Calculated properties

At the DD-PBE0 on HSE06 geometries level, Ba on Hf's site next to Ti on Hf's site in monoclinic HfO2 [P21/c] (charge -3, spin 1/2, about C1 symmetry, nucleus: Ba with 8 O at 2.39 to 3.37 Å, part of the defect, 3.64 Å from the atom with the most spin) (remark: the isotropic part lacks core polarization) shows an isotropic ¹³⁷Ba hyperfine coupling a of -1.92 MHz and an anisotropic ¹³⁷Ba hyperfine parameter b (A∥ = a + 2b) of -0.40 MHz.